| compound | space group | case | functional | remark | result |
|---|---|---|---|---|---|
| gas-phase dissociative electron attachment e⁻ + TiMeF2 → TiF2 + CH3⁻ | - | - | B2GP-PLYP-D3(BJ)//ωB97X-D3(BJ) | not checked against measurements | thermochemical threshold at 0 K 2.76 eV |
| a free-standing (101) film of 12 cation layers cut from polar orthorhombic (Pca21) ZrO2 | - | polar axis c, with 1 × (OH⁻ added on the positive face and H⁺ added on the negative face) per 37 Å² cell | r2SCAN+rVV10 | not checked against measurements | cation-plane spacing d(1–2), numbered inwards from the face at the positive end of the polarisation 1.662 Å; cation-plane spacing d(2–3), numbered inwards from the face at the positive end of the polarisation 1.844 Å; cation-plane spacing d(3–4), numbered inwards from the face at the positive end of the polarisation 1.838 Å; cation-plane spacing d(4–5), numbered inwards from the face at the positive end of the polarisation 1.822 Å; cation-plane spacing d(5–6), numbered inwards from the face at the positive end of the polarisation 1.823 Å; cation-plane spacing d(6–7), numbered inwards from the face at the positive end of the polarisation 1.831 Å |
| cubic aluminum | Fm-3m | Te on Al's site at the top of the slip by 1/6[11-2] on (111) | PBEsol on r2SCAN geometries | not checked against measurements | E_seg at the site nearest the fault plane, negative for binding -0.231 eV |
| sapphire (alumina) | - | hydrogen-hydrogen pair (H(i)–H(i)), charge state -1, total spin 1/2, approximate point group C1 | PBEsol on HSE06 geometries | this charge is never the stable one | combined contribution of all aluminum atoms to the net spin magnetisation 0.03 electrons; combined contribution of all hydrogen atoms to the net spin magnetisation 0.61 electrons; combined contribution of all oxygen atoms to the net spin magnetisation 0.36 electrons |
| the reactant complex of the gas-phase protolysis AlF3 + N2H4 → Al(NH2NH)F2 + HF | - | singlet | ωB97X-D3(BJ) | - | d(H–F) for the bond formed by the reaction 2.20 Å; H–F Mayer BO (bond made in the reaction) 0.03 |
| clean copper (111) surface | - | RuO4 adsorbed on a full inhibitor layer of butanoic acid (bound by nPrCOOH → C4H7O2* + ½ H2; 6.1 per nm²), less one molecule per cell,, supercell area 1.48 nm², p_gas = 10 Pa | transition-state theory on rev-vdW-DF2//r2SCAN+rVV10 | not checked against measurements; it binds more strongly between the inhibitors; the adsorbed precursor is ionized, so this holds only at about one per cell; with estimated vibrations | log10 of the equilibrium site occupancy (fraction of sites) by the intact molecule at 250 °C, neglecting reactions -6.1 |
| TaN | P-62m | r2SCAN structure | DFT-PBEsol | - | specific Sharvin conductance, (0001) plane 0.188 ×10¹⁵ S/m²; specific Sharvin conductance, (10-10) plane 0.205 ×10¹⁵ S/m²; specific Sharvin conductance, (11-20) plane 0.216 ×10¹⁵ S/m²; specific Sharvin conductance, (10-11) plane 0.214 ×10¹⁵ S/m² |
| COOH* dissociation to CO2* + H* on O/Ru(0001) with 11.8 O atoms/nm² | - | lateral cell area: 1.02 nm² | RPBE//rev-vdW-DF2 | not checked against measurements | energy of reaction with all species adsorbed separately -0.72 eV |
| aluminum nitride | - | nitrogen-on-aluminum antisite, total magnetic moment 2 μB for q = -2 and 1 μB for q = -3, metastable configuration at q = -3 | DD-r2SCAN | such values missed their lab check | vertical PL energy, conduction band electron captured by the defect at q = -2 0.29 eV; vertical electron photoionization energy of the defect in charge state -3 3.35 eV; E_em for hole capture at q = -3 (vertical, if radiative) 3.30 eV; Franck-Condon photoionization energy for hole release from charge -2 6.36 eV |
| vacuum-separated HfO2 (110) slab containing 6 cation planes and constructed from the tetragonal structure (space group P42/nmc) | - | indices for (a, b, c) = (3.6, 3.6, 5.2) Å, 3 H2O(ads) per 26 Å² on each side | r2SCAN+rVV10 | not checked against measurements | cation interlayer distance d_1,2, counted from the surface and averaged over the two sides of the slab 2.522 Å; cation interlayer distance d_2,3, counted from the surface and averaged over the two sides of the slab 2.516 Å; cation interlayer distance d_3,4, counted from the surface and averaged over the two sides of the slab 2.524 Å |
| subsurface interstitial C under the Co/Si-terminated CoSi(100) surface | - | 1.3 C atoms/nm², most stable site up to 2.15 Å deep | rev-vdW-DF2 | - | largest shift in a host atom's position 0.78 Å; host-lattice strain energy 1.46 eV |
| the gas-phase protolysis SiHCl3 + (CH3)2NNH2 → SiCl3NHN(CH3)2 + H2 | - | - | ωB97X-D3(BJ) | - | reaction entropy ΔS_r (298 K, 1 bar) -52.3 J/(mol K); ΔZPE_rxn -22.6 kJ/mol |
| monoclinic gallium oxide | - | substitutional iridium on the gallium site, Wyckoff letter i, multiplicity 4, bonded to 6 O, mean bond length 2.00 Å | DFT-HSE06 | - | highest stable charge state 2 e; q_min (lowest stable charge state) 0.00 e |
| surface reaction CHCHC_ads → CHC_ads + CH_ads over Ir(111) | - | - | optB88-vdW//rev-vdW-DF2 | the same calculation in rev-vdW-DF2 missed its lab check | E_a from the adsorbed reactant 1.30 eV |
| CaMgSi2O6 glass | - | reaction Ca-O + H2O → Ca-OH + H-O of one molecule with one Ca-O bond, at one 2.24 Å bond picked for a low transition state, with the attacked Ca bonded to 5 O, and the leaving O to 1 Si, 1 Mg and 1 Ca at angles of 99° and 107° to the bond | r2SCAN on r2SCAN+rVV10 geometries | the same calculation in r2SCAN+rVV10 missed its lab check on reaction energies; a learned potential made the glass; other bonds change too; the search is unsure in glasses with a metal; the attacked bond doesn't fully break | reaction energy relative to the gas-phase molecule and the pristine glass (negative = exothermic) -0.77 eV |
| HfHCl on the mixed hafnium/nitrogen-terminated HfN (100) surface | - | - | rev-vdW-DF2 | this method missed its lab check | energy of formation from Hf(s) and HCl(g) -2.17 eV |
| interstitial O in a stack of amorphous ZrO2 sandwiched between TiN(001) electrodes | - | electrode side of interface 1, 3.2 Å from the interface, 8.6×10¹³ /cm² | DFT-r2SCAN | one site in one model; not checked against measurements | formation energy at the Fermi energy of the electrode, using the O2 molecule as the chemical potential reference 1.62 eV |
| gallium-doped zinc blende Al0.75Sc0.25N, 25 at.% on the cation sublattice | - | no applied stress, one SQS realization with cell contents Al24Sc12Ga12N48 | DFT-r2SCAN | - | a-axis lattice constant 4.528 Å |
| gas-phase dissociative ionization e⁻ + SiCl(OMe)2 → Si(OMe)2⁺ + Cl + 2 e⁻ | - | - | CCSD(T)//ωB97X-D3(BJ) | not checked against measurements | thermochemical threshold at 0 K 11.27 eV |
| reaction Al(N(CH3)2)3* → Al(N(CH3)2)2* + N(CH3)2* on Al-terminated RuAl(100) | - | - | harmonic transition-state theory on RPBE//rev-vdW-DF2 | - | log10 k_f(200 °C) in s⁻¹ 6.7; log10 k_f(300 °C) in s⁻¹ 7.9; log10 k_f(400 °C) in s⁻¹ 8.7; lg(k_rev/s⁻¹) at 300 °C, site-normalised, unit coverages 8.8; log10 of the reaction probability per incident gas molecule at 300 °C -2.5 |
| gas-phase ion-pair formation e⁻ + Ru(MeCp) → Ru⁺ + MeCp⁻ + e⁻ | - | - | r2SCAN-D4//ωB97X-D3(BJ) | not checked against measurements; an atom's spin-orbit lowering may be too small | thermochemical threshold at 0 K 9.08 eV |
| breaking of the Si-O bond in a cluster model of SiO2, Si(OSiH3)(OH)2-OSiH3, on reaction with HF in the aqueous phase | - | microsolvated by 6 extra waters, 1 mol/L etchant, associative route | r2SCAN-D4/SMD//B3LYP-D4 | this method missed its lab check; in ωB97M-V/SMD it lies below a neighboring minimum, so is no barrier from that side | Gibbs energy ΔG of the Si–O bond-breaking transition state TS3 at 25 °C referenced to infinitely separated reactants 39.1 kJ/mol |
| the gas-phase ion-pair formation e⁻ + AlBr3(PMe3) → AlBr2(PMe3)⁺ + Br⁻ + e⁻ | - | - | B2GP-PLYP-D3(BJ)//ωB97X-D3(BJ) | not checked against measurements | thermochemical threshold at 0 K 6.89 eV |
| the gas-phase dissociative electron attachment e⁻ + SiH2FI → SiH2I + F⁻ | - | - | B2GP-PLYP-D3(BJ)//ωB97X-D3(BJ) | not checked against measurements | thermochemical threshold at 0 K 3.00 eV |